First-principles data

## tetragonal Ga1 N4 P1 Zn2 (space group I-4)
PBEsol results
volume: 10.6 Å³ per atom

## cubic In1 Ir1 Mg1 Zr1 (space group F-43m), +1.5% uniaxial deformation along [110]
PET-OMat-S (machine-learned potential) results
volume: 18.3 Å³ per atom

## HfTiSi2S8 (space group I-4m2), -0.75% uniaxial strain along [100]
PET-MAD-S 1.6 (machine-learned potential) results
volume: 20.2 Å³ per atom

## hexagonal Al1 In2 P3 (space group P6_322)
PBEsol results
volume: 19.2 Å³ per atom

## tetragonal Ag1 Cd1 Sn2 Sr1 (space group I-4m2)
r²SCAN+D3(BJ) results
volume: 26.2 Å³ per atom

## trigonal Al1 Lu1 O6 Y2 (space group P3m1)
PBEsol results
volume: 12.0 Å³ per atom

## rhombohedral F (fluorine) (space group R-3m)
BLYP+D3 results
volume: 14.6 Å³ per atom

## Mo3WGe8 (space group Immm)
PET-OMAD-S (machine-learned potential) results
volume: 14.8 Å³ per atom

## monoclinic Nb1 Pt3 Ru6 Ta2 (space group C2/m), pressurized to 6 GPa
PBEsol results
volume: 14.3 Å³ per atom

## rhombohedral Hf2 Nb3 Pt1 (space group R-3m)
HSEsol results
volume: 18.5 Å³ per atom

## orthorhombic Ag2 Ba1 Mo1 S4 (space group I222)
BLYP results
remark: not the ground state
volume: 27.3 Å³ per atom

## rhombohedral Bi1 Sb1 Sn2 Te5 (space group R3m)
r²SCAN+rVV10 results
volume: 33.6 Å³ per atom